Computed values

DFT-PBEsol run on CNbTa (P3m1, No. 156), boron incorporated on the carbon sublattice, 1 in every 9 substituted finished: substitution energy = 0.74 eV
DFT-PBEsol run on AuCuSn2 (P-3m1, No. 164), (11-20) surface, 8.5 Å thin film finished: electron work function = 4.58 eV
DFT-PBEsol run on C3Ge5 (Cm, No. 8) finished: cell volume per atom = 14.4 Å³/atom
DFT-PBEsol run on ZrTiNiSi3 (Amm2), (010) surface, 3.7 Å film finished: average DOS within approximately ±0.2 eV of the Fermi level = 1.108 states/eV per atom
DFT-PBE run on ScCuTe2 (P3m1) (remark: without LO-TO splitting) finished: highest Γ-point phonon frequency = 218 cm^-1
DFT-PBEsol run on ordered MoS0.25Se0.25Te1.5, neutral molybdenum monovacancy (next to 2 Mo, 1 S and 5 Te) in a sheet, 24 atoms per supercell finished: average DOS within approximately ±0.4 eV of the Fermi level = 0.411 states/eV per atom
DFT-PBE run on ordered Cd0.25Hg0.75S0.5Te0.5 (Cmm2, No. 35) (remark: doubtful) finished: formation energy per atom = -0.21 eV/atom
MACE-MPA-0+D3(BJ) (machine-learned potential) run on ordered TiCoSb0.25As0.75 (P-43m, No. 215) finished: formation energy per atom = -0.77 eV/atom
MACE-MPA-0 (machine-learned potential) run on NdMn6Si5Ge (P6mm) finished: VRH shear modulus G = 74.58 GPa, Young's modulus (Voigt–Reuss–Hill average) = 184.3 GPa, maximum zone-centre vibrational frequency of the computational cell = 401.6 cm^-1, excess enthalpy over a mechanical mixture of P6/mmm NdMn6Ge6 and P6/mmm NdMn6Si6 = 10.37 meV per atom, Poisson's ratio from the Hill-averaged bulk and shear moduli = 0.236, longitudinal sound speed in the polycrystalline material = 5.830 km/s
PET-OMAD-S (machine-learned potential) run on AlAsGaN (Cm, No. 8) finished: formation energy per atom = -0.55 eV/atom
HSE06@PBE run on reidite (O4SiZr) (I4_1/a, No. 88), (001) surface, 8.0 Å thin film finished: computed minimum direct band gap = 6.171 eV
RPBE run on CGe5 (Imm2, No. 44), (100) surface, 3.8 Å thin film (remark: doubtful: it includes the strain energy of another functional's geometry) finished: E_surf = 0.53 J/m²
HSE06@PBE run on InLiS2, film, in (11-20) orientation,, thickness ≈ 8 Å, indices referred to the ordered cell, Te substituted for the outermost S finished: electron affinity = 3.59 eV
DFT-PBE run on In3O6Sc (R3, No. 146) (remark: doubtful) finished: orientationally averaged effective hole mass (harmonic average) = 2.189 m_0
r2SCAN+D4 run on Sb2S3 (R-3m), sheet, 3 layers finished: valence band maximum below the vacuum level = 5.75 eV
DFT-PBE run on HfPtSi2 (Pmc2_1, No. 26), (010) surface, 20.4 Å thin film (remark: doubtful: it includes the strain energy of another functional's geometry) finished: E_surf = 2.40 J/m²